First-principles data

W substituting for Nb in Nb3Au [Pm-3n] (1 in 24) was studied in AM05, where its density of states within about 0.4 eV of the Fermi energy equals 1.176 states/eV per atom.

Within r²SCAN+rVV10, the Al<sub>Zn</sub><sup>0</sup> defect in orthorhombic ZnCrAlS<sub>4</sub> [Imma] (relative to the pure elements, supercell of 28 atoms) is found to have a formation energy E<sub>f</sub> of 0.03 eV.

monoclinic In<sub>5</sub>Ga<sub>3</sub>P<sub>4</sub>As<sub>4</sub> [Cm] was studied in HSE, where its average distance d<sub>avg</sub> from In to the 4 nearest atoms equals 2.585 Å and its average distance d<sub>avg</sub> from Ga to the 4 nearest atoms equals 2.450 Å.

Within GGA-PBEsol, a sheet of Sn4GeS5Se5 (remark: doubtful) is found to have an E<sub>vac</sub> − E<sub>VBM</sub> of 6.22 eV.

Sb substituting for Te in Ca2TeF2 [I4/mmm] (1 in 5) was studied in vdW-DF3-opt1, where its theoretical largest spacing between adjacent energy levels near the Fermi level equals 1.313 eV and its theoretical electronic gap between occupied and empty levels equals 0.000 eV.

The Zr<sub>Pt</sub> defect in Cu3Au-type CrPt<sub>3</sub> (on 1 of 24 sublattice sites) was studied in GGA-PBEsol (remark: doubtful), where its total magnetic moment per cell equals 22.9 μB.

Within GGA-PBEsol, the Va<sub>Mg</sub><sup>0</sup> defect in tetragonal Mg<sub>2</sub>Rh [I4/mmm] (supercell of 27 atoms) is found to have a density of states within about 0.4 eV of the Fermi energy of 0.388 states/eV per atom.

monoclinic Sr<sub>2</sub>Rh<sub>2</sub>Ga<sub>3</sub> [C2/m] was studied in HSE, where its density of states within about 0.4 eV of the Fermi energy equals 0.339 states/eV per atom.

Within r²SCANh, monoclinic KHgC<sub>3</sub>N<sub>3</sub>S<sub>3</sub> [P2<sub>1</sub>/m] is found to have a theoretical largest spacing between adjacent energy levels near the Fermi level of 2.994 eV and a theoretical electronic gap between occupied and empty levels of 2.994 eV.

orthorhombic Cd<sub>4</sub>SSe<sub>3</sub> [Amm2] was studied in MACE-MPA-0 (machine-learned potential), where its VRH shear modulus G equals 13.03 GPa, its VRH Young's modulus equals 35.36 GPa, its Hill-averaged Poisson ratio equals 0.357, its polycrystalline longitudinal elastic wave velocity v<sub>l</sub> equals 3.390 km s⁻¹, its shear sound speed (polycrystalline) equals 1.598 km s⁻¹ and its Debye temperature Θ<sub>D</sub> from the average sound velocity equals 173.8 K.

The (110) surface of MgNbZn2 [P4/mmm] (4.1 Å film) was studied in PBEsol+DMFT, where its largest persistent d-electron local moment in the paramagnet equals 0.214 μB, its max. d-shell μ<sub>inst</sub> equals 1.832 μB and its mass enhancement m*/m equals 1.114.

Within GGA-PBEsol, rhombohedral LaTi<sub>2</sub>Zn<sub>9</sub> [R-3m] is found to have a density of states within about 0.4 eV of the Fermi energy of 0.591 states/eV per atom, a DOS spin polarization near E<sub>F</sub> of -10.87 %, a VRH shear modulus G of 57.23 GPa, a VRH Young's modulus of 144.2 GPa, a C<sub>11</sub> of 173.5 GPa and a C<sub>12</sub> of 62.24 GPa.

As substituting for O in double perovskite Sr2AlTaO6 [Fm-3m] (1 in 24) was studied in GGA-PBEsol, where its substitution energy E<sub>sub</sub> equals 9.69 eV.

Within PET-OMat-S (machine-learned potential), the (100) surface of TaRuRhGe [I-4m2] (8.0 Å film) is found to have a surface formation energy of 2.09 J/m^2.

Within PBEsol+U+D4, monoclinic NpSeO<sub>5</sub> [P2<sub>1</sub>/m] is found to have a maximum local spin moment of 0.827 μB.

Be substituting for Ga (site 2 of 3) in InGa2As3 [Pmm2] (1 in 8) was studied in r²SCAN, where its lattice constant a equals 4.065 Å, its b-axis length equals 12.17 Å, its lattice constant c equals 5.817 Å, its average distance from the dopant site to its 4 nearest neighbors equals 2.304 Å and its volumetric strain based on volume per atom equals -2.251 %.

tetragonal CaMgSi<sub>2</sub>P<sub>4</sub> [I-4] was studied in TASK, where its direction-averaged hole mass m<sub>h</sub> (harmonic mean) equals 0.580 m₀.

Within r²SCAN, a neutral Au-on-Te antisite in Au₂AgAlTe₄ [I4̄2m, No. 121] (supercell size: 32 atoms) is found to have a density of states within about 0.4 eV of the Fermi energy of 0.509 states/eV per atom.

Within SOGGA, a hexagonal Sc<sub>3</sub>Zn<sub>4</sub>Si<sub>2</sub>(10-10) slab [P-62m] (22.2 Å thick) is found to have a density of states within about 0.2 eV of the Fermi energy of 0.382 states/eV per atom.

Sn substituting for I (site 3 of 4) in BaPdI4O12 [P1] (8.33% Sn) was studied in r²SCAN, where its total magnetic moment per cell equals 1 μB and its maximum local spin moment equals 0.393 μB.

The Na<sub>Ti</sub> defect in L12 TiPd<sub>3</sub> (on 1 of 8 sublattice sites) was studied in HSE12s (remark: doubtful), where its density of states within about 0.4 eV of the Fermi energy equals 0.164 states/eV per atom.

The Va<sub>Al</sub><sup>0</sup> defect in tetragonal RuCuAl<sub>4</sub> [I4/mmm] (supercell of 24 atoms) was studied in GGA-PBEsol, where its density of states within about 0.4 eV of the Fermi energy equals 0.451 states/eV per atom.

Within HSE, the Va<sub>Zn</sub><sup>0</sup> defect in orthorhombic Cd<sub>3</sub>ZnSe<sub>3</sub>Te [Pmm2] (supercell of 32 atoms) (remark: doubtful: the run may have ended in a false, metastable or unconverged electronic or spin state) is found to have a theoretical largest spacing between adjacent energy levels near the Fermi level of 1.435 eV and a theoretical electronic gap between occupied and empty levels of 0.000 eV.

Within LDA, tetragonal Pd<sub>2</sub>NiAu [P4/mmm] (remark: doubtful: the average over energy may be far from the value at the Fermi level itself, and can even change the other way) is found to have a DOS spin polarization near E<sub>F</sub> of -40.87 %.